intermetallic BaHg2Tl2 [P42/mnm], r2SCAN structure by DFT-PBEsol → mean Fermi velocity 4.77 ×10⁵ m/s